DFT results

| Crystal | Method | Remark | Result |
|---|---|---|---|
| orthorhombic OsAs2(010) on a rhombohedral In6WO12(11-20) substrate | r²SCAN+rVV10 with HSE06 band edges | - | valence band offset ΔE_v (positive if lower in In6WO12) 1.37 eV; conduction band offset ΔE_c (positive if lower in In6WO12) -1.10 eV |
| AlP0.0625As0.9375/Ga0.4375Al0.5625As, pseudomorphic on GaAs(001) | HSE06 + SOC | - | conduction band offset ΔE_c (positive if lower in AlP0.0625As0.9375) 0.257 eV; valence band offset ΔE_v (positive if lower in Ga0.4375Al0.5625As) -0.288 eV; theoretical E_g(AlP0.0625As0.9375) 1.987 eV; theoretical E_g(Ga0.4375Al0.5625As) 1.956 eV |
| zinc-blende BN(110) on a tetragonal PbF4(001) substrate | r²SCAN+rVV10 with HSE06 band edges | - | valence band offset ΔE_v (positive if lower in PbF4) 2.31 eV; conduction band offset ΔE_c (positive if lower in PbF4) 4.35 eV |
| 2H delafossite AgAlO2(11-20) on a hexagonal AlN(10-10) substrate | r²SCAN+rVV10 with HSE06 band edges | - | valence band offset ΔE_v (positive if lower in AlN) 0.12 eV; conduction band offset ΔE_c (positive if lower in AlN) -2.64 eV |
| ZnS0.75Te0.25/MgS0.875Se0.0625Te0.0625 on GaAs(001) | HSE06 + SOC | - | conduction band offset ΔE_c (positive if lower in ZnS0.75Te0.25) 0.392 eV; valence band offset ΔE_v (positive if lower in MgS0.875Se0.0625Te0.0625) 0.968 eV; theoretical E_g(ZnS0.75Te0.25) 2.212 eV; theoretical E_g(MgS0.875Se0.0625Te0.0625) 3.572 eV |
| Ba/4H-SiC(000-1) | r²SCAN with HSE06 band edges | this method failed its lab check | n-type Schottky barrier 2.69 eV; p-type Schottky barrier 0.45 eV |
| rhombohedral SrZrN2(10-14) on a cubic GeTe(110) substrate | r²SCAN+rVV10 with HSE06 band edges | - | valence band offset ΔE_v (positive if lower in GeTe) -1.26 eV; conduction band offset ΔE_c (positive if lower in GeTe) -0.40 eV |
| tetragonal Cu2CdSiTe4(001) on a cubic CaTe(100) substrate | r²SCAN+rVV10 with HSE06 band edges | - | valence band offset ΔE_v (positive if lower in CaTe) 0.37 eV; conduction band offset ΔE_c (positive if lower in CaTe) -0.52 eV |
| amorphous B0.7Sc0.3O1.5/4H-SiC stack | r²SCAN with hybrid band edges | a learned potential made the glass; this method failed a lab check: barrier for electrons | conduction band offset (CBO, B0.7Sc0.3O1.5 relative to 4H-SiC) 1.803 eV |
| Ni2B/GaN(0001) | r²SCAN with HSE06 band edges | this method failed its lab check | n-type Schottky barrier 1.29 eV; p-type Schottky barrier 1.86 eV |
| RhBi/4H-SiC(000-1) | r2SCAN meta-GGA | - | interface energy 0.95 J/m2 |
| monolayer PtS2 on Au(110) | r²SCAN+rVV10 with HSE06 band edges | this method failed a lab check: a barrier's change between two contacts, against spectra | n-type Schottky barrier 0.835 eV; p-type Schottky barrier 1.815 eV |
| L12 TmIn3(100)/rhombohedral ScBO3(10-14) junction | r²SCAN+rVV10 | - | shortest nearest-neighbour distance across the interface 2.21 Å; interface dipole (ID) 0.21 eV |
| Os/GaAs(001) | r²SCAN with HSE06 band edges | this method failed a lab check: a barrier's change between two contacts on one III–V crystal; this method failed a lab check: a barrier's change between two nitrides or other such compounds on Si or Ge | n-type Schottky barrier 0.48 eV; p-type Schottky barrier 0.74 eV |
| cubic antiperovskite Ca3PN(100)/orthorhombic SrCaGe(100) junction | r²SCAN+rVV10 | - | work per unit area to separate the interface into two free surfaces 1.34 J/m2; shortest nearest-neighbour distance across the interface 2.31 Å; interface dipole (ID) -0.08 eV |
| Zr2Ni on ZnO(10-10) | r²SCAN with HSE06 band edges | this method failed its lab check | n-type Schottky barrier -0.32 eV; p-type Schottky barrier 2.82 eV |